First-principles data

crystal	symmetry	method	mean distance from C to its 4 nearest neighbours [Å]
monoclinic Si₂GeC	Cm, monoclinic	r²SCAN	2.008
orthorhombic SnSi₄Ge₃C₂	Imm2, orthorhombic	r²SCAN	2.046